DFT results

## tetragonal α-cristobalite SiO₂(101) with a surface OCH₃ coverage of 4.9 per nm², one impact of a neutral 25 eV Ar atom, incident along the normal, on a line that passes 2.00 Å from H 1.9 Å above the top and 1.51 Å from H 0.6 Å above the top, slab at 0 K, at the moment of the greatest force on the projectile
r2SCAN molecular dynamics results
remark: one trajectory, not a mean
F_net on the projectile: 14.1 eV/Å
distance r from the incident particle to the nearest Si atom: 1.94 angstrom
projectile depth coordinate measured from the host's highest atom (positive into the solid): 4.70 angstrom

## monolayer of MoS2, one impact of a neutral 50 eV Ar atom, incident at 75° from the normal, on a line that passes 1.74 Å from S at the top and 1.81 Å from S at the top, slab at 0 K, at the moment of the greatest force on the projectile
r2SCAN molecular dynamics results
remark: one trajectory, not a mean
F_net on the projectile: 10.7 eV/Å
distance r from the incident particle to the nearest S atom: 2.02 angstrom
projectile depth coordinate measured from the host's highest atom (positive into the solid): -1.91 angstrom
projectile kinetic energy: 45.45 eV

## OH/H co-terminated Si(100)-(2×1), one of each per dimer, OH aligned on one side of the row, one impact of a neutral 25 eV Ar atom, incident along the normal, aimed at a point 0.1 Å from the highest Si atom, on a line that passes 0.97 Å from H 2.0 Å above the top and 0.73 Å from O 1.5 Å above the top, slab at 0 K, at the moment of the greatest force on the projectile
r2SCAN molecular dynamics results
remark: one trajectory, not a mean
F_net on the projectile: 20.9 eV/Å
distance r from the incident particle to the nearest O atom: 1.70 angstrom
projectile depth coordinate measured from the host's highest atom (positive into the solid): -2.76 angstrom

## Mo(110) + 0.5 ML O (3-fold hollow, 2×1), one impact of a neutral 15 eV Ar atom, incident along the normal, on a line that passes 0.97 Å from Mo 0.1 Å below the top and 1.70 Å from Mo at the top, slab at 0 K, at the moment of the greatest force on the projectile
r2SCAN molecular dynamics results
remark: one trajectory, not a mean
F_net on the projectile: 28.0 eV/Å
distance r from the incident particle to the nearest Mo atom: 1.77 angstrom
projectile depth coordinate measured from the host's highest atom (positive into the solid): -1.22 angstrom
projectile kinetic energy: 3.23 eV